Calculated properties

At the HSE06 level, Pᵢ in zinc blende SiC (in the lowest form on its migration path) (remark: a rival form or path lies close; not checked against measurements) shows a relaxation volume (charge +1, Fermi level at the valence band top) of 24.5 Å³ and a relaxation volume (charge +1, Fermi level at the conduction band bottom) of 24.1 Å³. At the r2SCAN level, the (In_Si–N_Si) defect complex in Si-I (in its lowest form at each charge) shows a relaxation volume (charge 0) of -13.5 Å³, a slope of the formation energy with tensile biaxial strain in the (001) plane (charge 0) of 103 meV/%, a slope of the formation energy with tensile strain under uniaxial stress along [110] (charge 0, minimum over orientations) of 38 meV/% and a slope of the formation energy with tensile strain under uniaxial stress along [110] (charge 0, maximum over orientations) of 59 meV/%. At the DD-r2SCAN level, the (F_O–F_O) defect complex in monoclinic HfO₂ [P2₁/c, No. 14] (in its lowest form at each charge) (remark: the pair may not be bound; not checked against measurements) shows a relaxation volume (charge +2, Fermi level at the valence band top) of -0.6 Å³, a relaxation volume (charge +2, Fermi level at the conduction band bottom) of 1.9 Å³, a slope of the formation energy with tensile biaxial strain in the (001) plane (charge +2, Fermi level at the valence band top) of 16 meV/% and a slope of the formation energy with tensile strain under uniaxial stress along [100] (charge +2, Fermi level at the valence band top) of 69 meV/%.